Calculated properties

## rhombohedral MgSO₃ (magnesium sulfite) (R3̄, No. 148)
r2SCAN results
elastic shear modulus: 40 GPa
Young modulus: 102 GPa

## monoclinic As4 Be2 Si1 Sn1 (Pc, No. 7)
r²SCAN+rVV10 results
elastic shear modulus: 53 GPa
Young modulus: 130 GPa

## orthorhombic La2 Ni4 Sc1 Zr1 (Pmm2, No. 25)
r2SCAN results
elastic shear modulus: 25 GPa
Young modulus: 65 GPa

## trigonal As2 Mg5 Te4 Zn2 (P3̄m1, No. 164)
r²SCAN+rVV10 results
elastic shear modulus: 29 GPa
Young modulus: 75 GPa

## orthorhombic In1 Rh1 Sn1 (Fmmm, No. 69)
r2SCAN results
elastic shear modulus: 48 GPa
Young modulus: 124 GPa

## LuBO3 (Pnma)
r2SCAN results
elastic shear modulus: 65 GPa
Young modulus: 169 GPa

## tetragonal Ba1 Ir2 P4 (I4/mmm, No. 139)
r2SCAN results
elastic shear modulus: 70 GPa
Young modulus: 177 GPa

## tetragonal Al4 Ca1 (I4/mmm, No. 139)
r2SCAN results
elastic shear modulus: 27 GPa
Young modulus: 70 GPa